Calculated properties

With r2SCAN meta-GGA, we obtain for Ti2Hg2N in P-3m1, trigonal a mass density of 10.86 g/cm³, an energy above the convex hull of competing phases of 14 meV atom⁻¹, an E_coh of 3.92 eV/atom and a density of states at the Fermi energy of 0.52 per eV per atom.
Calculations on Ca3GeO5 in P4/nmm with r2SCAN meta-GGA yield a mass density of 3.49 g/cm³, an energy above the convex hull of competing phases of 37 meV atom⁻¹ and an E_coh of 5.56 eV/atom. Experiment gives Ca3GeO5 (triclinic, P-1) a density of 3.55 g/cm³.
Calculations on Zr8Ir8Ge8O in Cm, monoclinic (spin polarisation off) with r2SCAN meta-GGA yield a mass density of 11.56 g/cm³, an E_coh of 6.45 eV/atom and a density of states at the Fermi energy of 0.491 per eV per atom.
With r²SCAN+rVV10, we obtain for KNaThP2 in P-3m1, trigonal a mass density of 4.28 g/cm³ and an E_coh of 4.04 eV/atom.
With r2SCAN meta-GGA, we obtain for Rh2CdTe in P4/nmm a mass density of 8.75 g/cm³, an energy above the convex hull of competing phases of 39 meV atom⁻¹, an E_coh of 3.80 eV/atom and a density of states at the Fermi energy of 0.28 per eV per atom.
Calculations on K2BaPo2 in P-3m1 with r²SCAN+rVV10 yield a mass density of 4.61 g/cm³, an energy above the convex hull of competing phases of 48 meV atom⁻¹ and an E_coh of 3.13 eV/atom.
Calculations on Cs2Zn3S4 in P42/mcm with r2SCAN meta-GGA yield a mass density of 4.26 g/cm³ and an E_coh of 3.09 eV/atom. Measurements on Cs2Zn3S4 (Cs2Mn3S4 type, Ibam) find a density of 4.22 g/cm³ (directly measured density).
Calculations on Pt2BiSb in P-6m2, hexagonal with r2SCAN meta-GGA yield a mass density of 13.61 g/cm³, an energy above the convex hull of competing phases of 22 meV atom⁻¹, an E_coh of 4.39 eV/atom and a density of states at the Fermi energy of 0.46 per eV per atom.
Calculations on Na3TlI4 in I4/mmm, tetragonal with r²SCAN+rVV10 yield a mass density of 4.54 g/cm³, an energy above the convex hull of competing phases of 31 meV atom⁻¹ and an E_coh of 2.70 eV/atom.
With r2SCAN meta-GGA, we obtain for LiSbF6 in R-3, rhombohedral a mass density of 3.96 g/cm³, an energy above the convex hull of competing phases of -151 meV atom⁻¹ and an E_coh of 3.92 eV/atom.
Calculations on Tl3SbO3 in P-3m1, trigonal with r²SCAN+rVV10 yield a mass density of 7.94 g/cm³, an energy above the convex hull of competing phases of 81 meV atom⁻¹ and an E_coh of 3.57 eV/atom.
With r2SCAN meta-GGA, we obtain for Co20Ga3B6 in Fm-3m a mass density of 8.54 g/cm³, an energy above the convex hull of competing phases of 36 meV atom⁻¹, an E_coh of 4.96 eV/atom and a density of states at the Fermi energy of 0.97 per eV per atom.